Simulation summary

Q: What does r2SCAN on r2SCAN+rVV10 geometries give for a C atom (in C9H22N3, which has no bond to the surface; bonded to 3 N) of reacted N,N'-diisopropyl-N'',N''-dimethylguanidine (turned into C9H22N3 (with H from the slab, with no bond to the surface)) on hydroxylated α-cristobalite SiO2(101) (single silanols, 4.9 OH/nm²) (adsorbed at a surface density of 0.61 × 10¹⁴ per cm²) (remark: other products may be lower)?
A: The Bader charge of C (ground state) is 1.76 e, the Bader charge of C (with the core hole, counting its charge) is 0.20 e and the adsorbate's gain of Bader electrons with the core hole (which overstates the charge transfer) is 0.10.

Task: estimate the r2SCAN on r2SCAN+rVV10 geometries result for a C atom (in C4HF6; bonded to F and 2 C) of reacted hexafluorobutadiene (turned into C4HF6 (with H from the slab, on Ru)) on H/Ru(0001) (1 ML, fcc hollow) (adsorbed at a surface density of 0.99 × 10¹⁴ per cm²) (remark: other products may be lower).
Answer: Bader charge of C (ground state) 0.73 e, Bader charge of C (with the core hole, counting its charge) -0.50 e and adsorbate's gain of Bader electrons with the core hole (which overstates the charge transfer) 0.56